Calculated properties

hybrid DFT (HSE06) gives tetragonal La<sub>4</sub>AlInO in I4mm a volume of 29.8 Å³/atom.
DFT (r2SCAN) gives Hf3ZrPd4Cu4In4 in P-43m a volume of 16.9 Å³/atom.
DFT (r2SCAN) predicts that hexagonal ordered Ba<sub>0.5</sub>Ca<sub>0.5</sub>As in P-6m2 has a volume of 31.6 Å³/atom.
hybrid DFT (HSE06) gives tetragonal RbCuMnS<sub>2</sub> in I-4m2 a volume of 22.4 Å³/atom.
DFT (r2SCAN) gives Zr4PtCu in P4/mmm a volume of 19.7 Å³/atom.
MACE-MPA-0 (machine-learned potential) gives Ca2Pd2Ag in Immm a volume of 22.7 Å³/atom.
AM05 predicts that monoclinic BaPdSeS in P2<sub>1</sub>/m has a volume of 26.6 Å³/atom.
DFT (PBEsol) gives monoclinic PdNi<sub>2</sub>Ge<sub>2</sub> in Pm a volume of 13.2 Å³/atom.
hybrid DFT (HSE06) gives SrTaNO2 in I4cm a volume of 13.2 Å³/atom.
DFT (r2SCAN) gives tetragonal HfZr<sub>4</sub>C<sub>4</sub> in I4/m a volume of 14.5 Å³/atom.
DFT (PBEsol) predicts that Tl16AlGa in C2/m has a volume of 27.5 Å³/atom.
hybrid DFT (HSE06) gives monoclinic TiVMo<sub>2</sub>N<sub>4</sub> in P2/m a volume of 9.3 Å³/atom.
DFT (PBEsol) predicts that orthorhombic GeSeTe in I2<sub>1</sub>2<sub>1</sub>2<sub>1</sub> has a volume of 29.9 Å³/atom.
DFT (r2SCAN) gives rhombohedral Ni<sub>2</sub>CuAl<sub>4</sub> in R-3m a volume of 13.3 Å³/atom.
DFT (PBEsol) predicts that rhombohedral Pd<sub>8</sub>AuSn<sub>6</sub> in R-3 has a volume of 18.9 Å³/atom.
hybrid DFT (HSE06) predicts that tetragonal AgZn<sub>2</sub>GaS<sub>4</sub> in I-42m has a volume of 20.8 Å³/atom.